First-principles data

La2Ag3Zn (Cm, no. 8) / vdW-DF2 (remark: doubtful) / density of electronic states g(E) within roughly 0.2 eV on either side of the Fermi level: 0.897 states/eV per atom
CdGaF6 (R-3, no. 148) / DFT-LDA / density of electronic states g(E) within roughly 0.2 eV on either side of the Fermi level: 1.212 states/eV per atom
Ta2Cu3IrAl2 (P4mm, no. 99), using the Ta2Ru3IrAl2 cell parameters / r²SCAN / density of electronic states g(E) within roughly 0.2 eV on either side of the Fermi level: 0.576 states/eV per atom
Ti2AlC (R3m, no. 160) / r²SCAN / density of electronic states g(E) within roughly 0.2 eV on either side of the Fermi level: 0.333 states/eV per atom / ⟨vF⟩: 4.365 10⁵ m/s
CsCu4P3 (R-3m) / GGA-PBEsol / density of electronic states g(E) within roughly 0.2 eV on either side of the Fermi level: 0.454 states/eV per atom / G_VRH: 29.45 GPa / Hill Young's modulus EH: 77.43 GPa / C11: 112.5 GPa / C12: 59.30 GPa / C13: 37.55 GPa
BaAuIn3 (I4mm, no. 107) / r²SCAN / density of electronic states g(E) within roughly 0.2 eV on either side of the Fermi level: 0.377 states/eV per atom / Drude plasma energy ħω_p averaged over directions: 5.229 eV / free-carrier plasma energy in the ab plane: 5.513 eV / Drude plasma energy ħω_p along the c axis: 4.610 eV / bulk resistivity × MFP, directional mean: 15.98 10⁻¹⁶ Ω m² / basal-plane resistivity scaling figure of merit (ρ0λ): 14.06 10⁻¹⁶ Ω m²
Ba2Zn4AlGaGe2 (Amm2, no. 38), using the Ba2Zn4AlGaSn2 cell parameters / r2SCAN+rVV10 / density of electronic states g(E) within roughly 0.2 eV on either side of the Fermi level: 0.355 states/eV per atom
MnIr2 (Cmmm, no. 65), uniaxial strain ε = +2.4% along [010] / GGA-PBEsol / density of electronic states g(E) within roughly 0.2 eV on either side of the Fermi level: 0.977 states/eV per atom / spin polarisation near the Fermi level: 27.65 % / highest spin moment of any atom: 2.496 μB / elastic strain energy: 5.711 meV atom⁻¹
TiPSe (Immm, no. 71) / HISS+SOC / density of electronic states g(E) within roughly 0.2 eV on either side of the Fermi level: 0.125 states/eV per atom
TiS2 (P42/mnm) / DFT-LDA / density of electronic states g(E) within roughly 0.2 eV on either side of the Fermi level: 0.154 states/eV per atom
IrAgCu2Al4 (Cmm2) / r²SCAN / density of electronic states g(E) within roughly 0.2 eV on either side of the Fermi level: 0.268 states/eV per atom
Pd4PtAg4 (I4/mmm, no. 139) / HISS / density of electronic states g(E) within roughly 0.2 eV on either side of the Fermi level: 0.323 states/eV per atom
WNbGe2 (P-6m2) / r2SCAN+SOC / density of electronic states g(E) within roughly 0.2 eV on either side of the Fermi level: 0.539 states/eV per atom / ⟨vF⟩: 3.939 10⁵ m/s
Ag4CuAl5 (P4/mmm, no. 123), using the Ru4CuAl5 cell parameters / AM05 / density of electronic states g(E) within roughly 0.2 eV on either side of the Fermi level: 0.295 states/eV per atom
VMoSi2 (Pmm2) / HSE / density of electronic states g(E) within roughly 0.2 eV on either side of the Fermi level: 0.408 states/eV per atom / ⟨vF⟩: 4.933 10⁵ m/s
Ta3Ru4Cu (Pmmm) / HISS+SOC / density of electronic states g(E) within roughly 0.2 eV on either side of the Fermi level: 0.084 states/eV per atom
V3In (Pm-3n, no. 223) / GGA-PBEsol / density of electronic states g(E) within roughly 0.2 eV on either side of the Fermi level: 1.948 states/eV per atom / C11: 191.2 GPa / C12: 156.2 GPa / C44: -14.72 GPa
MgSiN2 (R-3m, no. 166), using the MgCN2 cell parameters / revTPSS / density of electronic states g(E) within roughly 0.2 eV on either side of the Fermi level: 0.044 states/eV per atom
Cu2CdPbS2Se2 (C2, no. 5), using the Cu2CdGeS2Se2 cell parameters / optB88-vdW / density of electronic states g(E) within roughly 0.2 eV on either side of the Fermi level: 0.140 states/eV per atom
ZrV3C2N2 (Pmmm) / WC / density of electronic states g(E) within roughly 0.2 eV on either side of the Fermi level: 0.588 states/eV per atom
V2Pt3Zn (P4/mmm, no. 123), uniaxial strain ε = +0.75% along [001] / r²SCAN / density of electronic states g(E) within roughly 0.2 eV on either side of the Fermi level: 0.567 states/eV per atom / elastic strain energy: 0.647 meV atom⁻¹ / σ_uniaxial (tensile > 0): 1.968 GPa
PtPdAgIn (Pmmm, no. 47) / HSE / density of electronic states g(E) within roughly 0.2 eV on either side of the Fermi level: 0.184 states/eV per atom / ⟨vF⟩: 6.807 10⁵ m/s / G_VRH: 55.74 GPa / Hill Young's modulus EH: 148.6 GPa / isotropic Poisson ratio (VRH): 0.333 / polycrystalline longitudinal sound velocity: 4.130 km s⁻¹
Sc4As3S (Cmmm, no. 65), -1% (001) biaxial strain / DFT-LDA / density of electronic states g(E) within roughly 0.2 eV on either side of the Fermi level: 0.233 states/eV per atom / elastic strain energy: 2.605 meV atom⁻¹ / average in-plane stress (tensile positive): -2.185 GPa
Sr6AsN (C2/m), -3% uniaxial strain along [100] / r2SCAN+D3(BJ)-ATM / density of electronic states g(E) within roughly 0.2 eV on either side of the Fermi level: 0.764 states/eV per atom / elastic strain energy: 3.741 meV atom⁻¹ / σ_uniaxial (tensile > 0): -0.912 GPa
Ru2NiAl3 (P-3m1, no. 164), at 2.5 gigapascals / mBEEF / density of electronic states g(E) within roughly 0.2 eV on either side of the Fermi level: 0.215 states/eV per atom
L12 Pt3Sn, +1% (111) biaxial strain / HISS+SOC / density of electronic states g(E) within roughly 0.2 eV on either side of the Fermi level: 0.259 states/eV per atom / ⟨vF⟩: 2.880 10⁵ m/s / elastic strain energy: 3.299 meV atom⁻¹ / average in-plane stress (tensile positive): 3.219 GPa
TiNb3C2 (P3m1) / mBEEF / density of electronic states g(E) within roughly 0.2 eV on either side of the Fermi level: 0.657 states/eV per atom
Zr2S (P63/mmc), +1.5% uniaxial strain along [0001] / WC / density of electronic states g(E) within roughly 0.2 eV on either side of the Fermi level: 0.511 states/eV per atom
TiNbGaC (P-6m2, no. 187) / HSE / density of electronic states g(E) within roughly 0.2 eV on either side of the Fermi level: 0.243 states/eV per atom
W2Rh2CuAl3 (P4mm) / HSE12s+SOC / density of electronic states g(E) within roughly 0.2 eV on either side of the Fermi level: 0.408 states/eV per atom
NbCu2 (I4/mmm, no. 139) / GGA-PBEsol / density of electronic states g(E) within roughly 0.2 eV on either side of the Fermi level: 0.693 states/eV per atom / ⟨vF⟩: 5.843 10⁵ m/s / G_VRH: 60.77 GPa / Hill Young's modulus EH: 163.3 GPa / C11: 241.5 GPa / C12: 134.9 GPa
V4Ni (C2/m, no. 12), (001) in-plane biaxial strain of +3%, no out-of-plane cell relaxation / DFT-LDA / density of electronic states g(E) within roughly 0.2 eV on either side of the Fermi level: 1.157 states/eV per atom